Calculated properties

According to DFT (r2SCAN), Ti4As3 in I-43d has an ε1 at 633 nm of -2.9 and an ε2 at 633 nm of 14.

At the DFT (r2SCAN) level, ScRh3 in P63/mmc, #194 shows an ε1 at 633 nm of -4.2 and an ε2 at 633 nm of 28.

At the DFT (r2SCAN) level, Sc3Ni4Ge4 in Immm, #71 shows an ε1 at 633 nm of 6.1 and an ε2 at 633 nm of 20.

At the DFT (r2SCAN) level, NbW4Mo in C2/m, #12 shows an ε1 at 633 nm of -0.85 and an ε2 at 633 nm of 26.

At the DFT (r2SCAN) level, Ca3ZnAl3 in C2/m, #12 shows an ε1 at 633 nm of -8.0 and an ε2 at 633 nm of 16.

At the DFT (r2SCAN) level, ZrCuGa in Imm2, #44 shows an ε1 at 633 nm of 1.6 and an ε2 at 633 nm of 16.

According to DFT (r2SCAN), Y5Cu2Te in I4/mcm, #140 has an ε1 at 633 nm of -1.6 and an ε2 at 633 nm of 14.

At the DFT (r2SCAN) level, RhCuGa2 in Cmme shows an ε1 at 633 nm of 6.9 and an ε2 at 633 nm of 28.

At the DFT (r2SCAN) level, HfZr5Ru6 in Immm, #71 shows an ε1 at 633 nm of 4.6 and an ε2 at 633 nm of 24.

According to DFT (r2SCAN), Ca4Ga2Ge5 in P2/m has an ε1 at 633 nm of 3.7 and an ε2 at 633 nm of 18.

At the DFT (r2SCAN) level, Ca2Au6Ge in P-3m1, #164 shows an ε1 at 633 nm of -14 and an ε2 at 633 nm of 20.

According to DFT (r2SCAN), Mg7Rh in R-3m, #166 has an ε1 at 633 nm of -17 and an ε2 at 633 nm of 20.